{"compound": "MnFe3Ni", "space_group": "R3m", "method": "MEAM (force field)", "cell volume per atom [Å³ per atom]": 11.8}
{"compound": "Ba4Bi2O", "space_group": "I4mm", "system": "(100) surface, 10.4 Å film", "method": "DFT (r2SCAN)", "ionization energy [eV]": 2.28}
{"compound": "rock salt ScS", "space_group": "No. 225", "system": "Nb on the Sc site, 1 in 16", "method": "hybrid DFT (HSE06)", "remark": "doubtful: it includes the strain energy of another functional's geometry", "substitutional energy [eV]": 2.66}
{"compound": "Sc2NiAl4Si2", "system": "(001)-oriented slab, about 9 Å thick (on the ordered crystal's own axes)", "method": "hybrid DFT (HSE06)", "theoretical Eg [eV]": 0.00}
{"compound": "SrSbAsO6", "space_group": "No. 149", "method": "DD-r2SCANH", "theoretical maximum gap around the Fermi energy [eV]": 6.847, "theoretical E_LUMO − E_HOMO [eV]": 6.847}
{"compound": "Ba2SiO4", "space_group": "P21/m", "system": "(010) surface, 8.5 Å film", "method": "DFT (PBEsol)", "E_vac − E_CBM [eV]": 1.82}
{"compound": "Ti2RhPtCu2Al2", "space_group": "No. 115", "system": "neutral Rh-on-Al antisite defect, 32-atom cell, from the pure elements", "method": "hybrid DFT (HSE06)", "remark": "doubtful: it includes the strain energy of another functional's geometry", "ΔEf [eV]": 1.45}
{"compound": "HgZnS2", "space_group": "No. 33", "method": "HSE12s", "theoretical Eg [eV]": 1.84}
{"compound": "Ag2O3", "space_group": "No. 43", "system": "In on the Ag site, 12.5% In", "method": "hybrid DFT (HSE06)", "lattice parameter a [angstrom]": 10.51, "cell length b [angstrom]": 12.79, "lattice parameter c [angstrom]": 3.798, "average bond length at the dopant site (4 nearest neighbors) [angstrom]": 2.151, "relative change in volume per atom [%]": 0.493}
{"compound": "Mg2HfO4", "space_group": "C2/m", "system": "(110) surface, 12.6 Å film", "method": "hybrid DFT (HSE06)", "ionization energy [eV]": 6.61}
{"compound": "Ti5Si", "space_group": "Cmmm", "system": "(100) surface, 9.8 Å film", "method": "DFT-LDA", "theoretical Eg [eV]": 0.00}
{"compound": "LaAlTa2O8", "space_group": "Cm", "method": "HISS", "theoretical maximum gap around the Fermi energy [eV]": 5.762, "theoretical E_LUMO − E_HOMO [eV]": 5.762}
{"compound": "CoNiCu2", "space_group": "P3m1", "method": "hybrid DFT (HSE06)", "remark": "doubtful: it includes the strain energy of another functional's geometry", "formation energy per atom [eV atom⁻¹]": 0.05}
{"compound": "VCu2", "space_group": "No. 191", "method": "optB86b-vdW", "electronic DOS in a window of about ±0.2 eV centered on the Fermi energy [states/eV per atom]": 0.420, "average vF [10⁵ m/s]": 3.539}
{"compound": "La2Ni2GeSi", "space_group": "No. 187", "method": "hybrid DFT (HSE06)", "remark": "doubtful: it includes the strain energy of another functional's geometry", "formation energy per atom [eV atom⁻¹]": -0.74}
{"compound": "TiCoPtGa", "system": "(100) film, about 10 Å thick, with In for the outermost Ga", "method": "HISS", "electron work function [eV]": 4.39}
{"compound": "CoFe", "space_group": "No. 67", "system": "(010) surface, 4.0 Å film", "method": "DFT (PBEsol)", "net magnetic moment μ [Bohr magnetons per atom]": 2.29}
{"compound": "Ge7SiC4", "space_group": "No. 156", "system": "neutral C vacancy defect (site 4 of 4), 36-atom cell", "method": "GFN1-xTB (tight binding)", "electronic DOS in a window of about ±0.4 eV centered on the Fermi energy [states/eV per atom]": 0.203}
{"compound": "FrGaS2", "space_group": "No. 15", "system": "(100) surface, 10.3 Å film", "method": "hybrid DFT (HSE06)", "average nearest-neighbour interatomic distance [angstrom]": 2.582, "separation of the film's two opposite outermost atomic planes [angstrom]": 9.218, "smallest interatomic separation [angstrom]": 2.260}
{"compound": "CeCoGeH", "system": "(100) film, about 10 Å thick, with La for the outermost Ce", "method": "DFT (PBEsol)", "electron work function [eV]": 3.16}
{"compound": "D03 Fe3Ga", "system": "Ca on the Fe site (next to 4 Fe and 4 Ga), 1 in 24", "method": "DFT (PBEsol)", "remark": "doubtful", "net magnetic moment of the simulation cell (spin only) [Bohr magnetons]": 46.12}
{"compound": "D019 WIr3", "system": "(0001) surface, 4.4 Å film", "method": "DFT (r2SCAN)", "electron work function [eV]": 5.26}
{"compound": "HgZn4Te5", "space_group": "No. 44", "system": "(100) surface, 8.7 Å film", "method": "HSE03", "ionization energy [eV]": 5.58}
{"compound": "In3AlGa3P2As5", "space_group": "No. 8", "method": "DFT (PBEsol)", "polycrystalline longitudinal sound velocity [km s⁻¹]": 4.791, "polycrystalline transverse sound velocity [km s⁻¹]": 2.695, "elastic-constant Debye temperature TD [K]": 308.8, "directionally averaged hole effective mass (harmonic mean) [m0]": 0.089}